Calculated properties

Crystal, Symmetry, Case, Functional, Remark, Result
CrTaO4, "I41md, No. 109", (001) in-plane biaxial strain of +1%, PBEsol, -, "largest spin moment on one atom 2.742 μB; energy relative to the unstrained cell 2.370 meV/atom; mean in-plane stress, positive in tension 3.825 GPa"
MnNiZn2Te4, Pmm2, -, PBEsol, doubtful, largest spin moment on one atom 3.912 μB
FeZnSSe, "Cm, No. 8", (001) in-plane biaxial strain of +0.8%, vdW-DF-cx, -, largest spin moment on one atom 3.199 μB
CoSnAs6O18, "P1, No. 1", -, PBE+U, -, largest spin moment on one atom 2.750 μB